Computed values

[r2SCAN ΔSCF on r2SCAN+rVV10 geometries] a-HfO2 (6.7 OH/nm²), C atom (in C2H5Zn; bonded to 3 H and C) of the adsorbed product of the step O-H* + ZnEt2 → O-ZnEt* + C2H6, areal coverage of 0.84 per square nanometer (remark: not checked against measurements; one small patch, and a learned potential made the glass; the product may have lower forms): C 1s core-level shift (CLS) relative to C bonded to 3 H and C in gas-phase ZnEt2 = -1.32 eV, initial-state part of the C 1s shift (relative to C bonded to 3 H and C in gaseous ZnEt2) = -0.05 eV, final-state (screening) part of the C 1s shift relative to C bonded to 3 H and C in gaseous ZnEt2 = -1.27 eV
[PBEsol ΔSCF on r2SCAN+rVV10 geometries] hydroxylated anatase TiO2(001), with 4.7 terminal OH per nm², C atom (in C7H20NSi, which has no bond to the surface; bonded to 3 H and C; 4.3 Å above the adsorbate-free surface's top heavy atom) of reacted SiMe3(NEt2) (turned into C7H20NSi (with H from the slab, with no bond to the surface)), coverage 0.78 per nm² (remark: not checked against measurements; the real surface's full reconstruction is left out; other products may be lower): core-level C 1s binding-energy shift (relative to C bonded to 3 H and C in gaseous SiMe3(NEt2)) = 1.38 eV
[HSE06 ΔSCF on r2SCAN+rVV10 geometries] α-cristobalite SiO2(101) with 4.9 single silanols per nm², C atom (in C2H6Al; bonded to 3 H and C) of the adsorbed product of the step O-AlEt2* → O-AlHEt* + CH2=CH2 (earlier: AlEt3 monomer binds at O-H and loses Et as C2H6), coverage 0.61 per nm² (remark: not checked against measurements; the product may have lower forms): C 1s XPS chemical shift vs. C bonded to 3 H and one C in gaseous triethylaluminium = -0.69 eV
[PBEsol ΔSCF on r2SCAN+rVV10 geometries] hydroxylated α-Al2O3(1-102) surface with 4.1 terminal and 4.1 bridging OH groups per nm², C atom (bonded to 3 H and C) of intact adsorbed EtOH, areal coverage of 0.82 per square nanometer (remark: not checked against measurements): ΔEB(C 1s) vs. CH3CH2OH(g) (C atom bonded to 3 H atoms and to C) = -0.49 eV
[PBEsol ΔSCF on r2SCAN+rVV10 geometries] Ru(0001), with a quarter layer of O in hcp hollows (2×2), C atom (bonded to 3 H and Hf) of intact adsorbed Hf(MeCp)2Me(OMe), coverage 0.57 per nm² (remark: not checked against measurements; at best metastable, as a reacted form is lower): core-level C 1s binding-energy shift (relative to C bonded to 3 H and Hf in gaseous Hf(MeCp)2Me(OMe), after adding the adsorbate-free surface's work function) = -0.34 eV